Cu3In2AlO6 [C2/m], +3% uniaxial deformation along [001]; PBEsol+D3; theoretical direct band gap 1.182 eV